1. F5 O1 P1 Tl2 [I4mm, tetragonal]: r2SCAN + spin-orbit coupling spin-orbit-induced spin splitting in the valence band 0.00 meV, conduction-electron spin splitting 6 meV, conduction-band spin-splitting constant α 0.17 eV Å
2. Ag2 As2 Si1 [I-42d, tetragonal]: r2SCAN + spin-orbit coupling spin-orbit-induced spin splitting in the valence band 0.00 meV, coefficient α of the SOC-induced valence-band spin splitting 0.20 eV Å, conduction-electron spin splitting 1 meV
3. Cr2 H6 In3 K1 O14 [R-3m, rhombohedral]: r2SCAN + spin-orbit coupling spin-orbit-induced spin splitting in the valence band 0.00 meV, coefficient α of the SOC-induced valence-band spin splitting 0.00 eV Å, conduction-electron spin splitting 0.00 meV, conduction-band spin-splitting constant α 0.00 eV Å
4. Ag1 Li1 Se1 [Fddd, orthorhombic]: r2SCAN + spin-orbit coupling spin-orbit-induced spin splitting in the valence band 0.00 meV, coefficient α of the SOC-induced valence-band spin splitting 0.00 eV Å, conduction-electron spin splitting 0.00 meV, conduction-band spin-splitting constant α 0.00 eV Å
5. Cs2 S10 Sb2 Sn3 [P2<sub>1</sub>/c, monoclinic]: r2SCAN + spin-orbit coupling spin-orbit-induced spin splitting in the valence band 0.00 meV, coefficient α of the SOC-induced valence-band spin splitting 0.00 eV Å, conduction-electron spin splitting 0.00 meV, conduction-band spin-splitting constant α 0.00 eV Å
6. Rb1 S2 Se1 Ti1 [P-1, triclinic]: r2SCAN + spin-orbit coupling spin-orbit-induced spin splitting in the valence band 0.00 meV, coefficient α of the SOC-induced valence-band spin splitting 0.00 eV Å, conduction-electron spin splitting 0.00 meV, conduction-band spin-splitting constant α 0.00 eV Å
7. Ba2Ca(PO4)2 [C2/m]: r2SCAN + spin-orbit coupling spin-orbit-induced spin splitting in the valence band 0.00 meV, coefficient α of the SOC-induced valence-band spin splitting 0.00 eV Å, conduction-electron spin splitting 0.00 meV, conduction-band spin-splitting constant α 0.00 eV Å
8. Al2 Ba1 Cl8 [P2/c, monoclinic]: r2SCAN + spin-orbit coupling spin-orbit-induced spin splitting in the valence band 0.00 meV, coefficient α of the SOC-induced valence-band spin splitting 0.00 eV Å, conduction-electron spin splitting 0.00 meV, conduction-band spin-splitting constant α 0.00 eV Å
9. K4P21I [Cmcm]: r2SCAN + spin-orbit coupling spin-orbit-induced spin splitting in the valence band 0.00 meV, coefficient α of the SOC-induced valence-band spin splitting 0.00 eV Å, conduction-electron spin splitting 0.00 meV, conduction-band spin-splitting constant α 0.00 eV Å
10. Sc3BSe6 [Cmc21]: r2SCAN + spin-orbit coupling spin-orbit-induced spin splitting in the valence band 0.00 meV, conduction-electron spin splitting 0.00 meV
11. C<sub>15</sub>H<sub>11</sub>Cl<sub>2</sub>NOS [P-1, triclinic]: r2SCAN + spin-orbit coupling spin-orbit-induced spin splitting in the valence band 0.00 meV, coefficient α of the SOC-induced valence-band spin splitting 0.00 eV Å, conduction-electron spin splitting 0.00 meV, conduction-band spin-splitting constant α 0.00 eV Å
12. Ac1 B3 O6 [Ibam, orthorhombic]: r2SCAN + spin-orbit coupling spin-orbit-induced spin splitting in the valence band 0.00 meV, coefficient α of the SOC-induced valence-band spin splitting 0.00 eV Å, conduction-electron spin splitting 0.00 meV, conduction-band spin-splitting constant α 0.00 eV Å
13. B5 Ba2 Li1 O10 [P2<sub>1</sub>/m, monoclinic]: r2SCAN + spin-orbit coupling spin-orbit-induced spin splitting in the valence band 0.00 meV, coefficient α of the SOC-induced valence-band spin splitting 0.00 eV Å, conduction-electron spin splitting 0.00 meV, conduction-band spin-splitting constant α 0.00 eV Å
14. As4Se2S3 [C2/c]: r2SCAN + spin-orbit coupling spin-orbit-induced spin splitting in the valence band 0.00 meV, coefficient α of the SOC-induced valence-band spin splitting 0.00 eV Å, conduction-electron spin splitting 0.00 meV, conduction-band spin-splitting constant α 0.00 eV Å
15. NaMgAlH6 [P42nm]: r2SCAN + spin-orbit coupling spin-orbit-induced spin splitting in the valence band 0.00 meV, conduction-electron spin splitting 0.00 meV
16. KAg2CuSe2 [C2/m]: r2SCAN + spin-orbit coupling spin-orbit-induced spin splitting in the valence band 0.00 meV, coefficient α of the SOC-induced valence-band spin splitting 0.00 eV Å, conduction-electron spin splitting 0.00 meV, conduction-band spin-splitting constant α 0.00 eV Å